Simulation summary

With r2SCAN+U, we obtain for Na32Mn7SnO32 (P1) a density ρ of 3.00 g cm⁻³ and a decomposition energy ΔE_d (compound minus competing phases) of 29 meV/atom.
Calculations on KMgSb (P4/nmm) with DFT-PBEsol yield a density ρ of 3.28 g cm⁻³ and a decomposition energy ΔE_d (compound minus competing phases) of -119 meV/atom.
Calculations on NbNi5Cu2 (I4/mmm) with DFT-r2SCAN yield a density ρ of 9.28 g cm⁻³, a decomposition energy ΔE_d (compound minus competing phases) of 28 meV/atom, a cohesive energy of 4.80 eV per atom and a DOS at the Fermi level of 0.43 per eV per atom.
With DFT-r2SCAN, we obtain for ZrTi5N6 (C2/m) a density ρ of 5.77 g cm⁻³, a decomposition energy ΔE_d (compound minus competing phases) of 39 meV/atom, a cohesive energy of 6.72 eV per atom and a DOS at the Fermi level of 0.39 per eV per atom.
With DFT-r2SCAN, we obtain for Ta2Nb3B6 (Cmmm) a density ρ of 9.92 g cm⁻³, a decomposition energy ΔE_d (compound minus competing phases) of 1 meV/atom, a cohesive energy of 7.43 eV per atom and a DOS at the Fermi level of 0.24 per eV per atom.
With DFT-r2SCAN, we obtain for K3BrCl2 (P-3m1) a density ρ of 2.27 g cm⁻³, a decomposition energy ΔE_d (compound minus competing phases) of 3 meV/atom and a cohesive energy of 3.23 eV per atom.
With DFT-r2SCAN, we obtain for α-HfW2O8 a density ρ of 5.80 g cm⁻³, a decomposition energy ΔE_d (compound minus competing phases) of 40 meV/atom and a cohesive energy of 6.77 eV per atom.
With DFT-r2SCAN, we obtain for cooperite (PtS) a density ρ of 10.10 g cm⁻³, a decomposition energy ΔE_d (compound minus competing phases) of -124 meV/atom and a cohesive energy of 4.86 eV per atom. Measurements on PtS (P42/mmc) find a density of 10.25 g/cm³ and a cohesive energy of 921 kJ/mol, or 4.77 eV per atom (heats of formation).
With DFT-r2SCAN, we obtain for Y3Sc2Ge3 (P63/mcm) a density ρ of 5.19 g cm⁻³, a decomposition energy ΔE_d (compound minus competing phases) of 2 meV/atom, a cohesive energy of 4.93 eV per atom and a DOS at the Fermi level of 0.48 per eV per atom.
With DFT-r2SCAN, we obtain for V3S4 (P63/m) a density ρ of 3.62 g cm⁻³, a decomposition energy ΔE_d (compound minus competing phases) of 47 meV/atom, a cohesive energy of 4.95 eV per atom and a DOS at the Fermi level of 0.15 per eV per atom.
Calculations on PbTi3O7 (P21/m) with r2SCAN+rVV10 yield a density ρ of 5.80 g cm⁻³, a decomposition energy ΔE_d (compound minus competing phases) of -4 meV/atom and a cohesive energy of 6.47 eV per atom. As measured, PbTi3O7 (P21/m) has a density of 5790 kg/m³ (monoclinic).
With r2SCAN+rVV10, we obtain for PbHfO4 (I41/a) a density ρ of 10.46 g cm⁻³, a decomposition energy ΔE_d (compound minus competing phases) of 45 meV/atom and a cohesive energy of 5.93 eV per atom.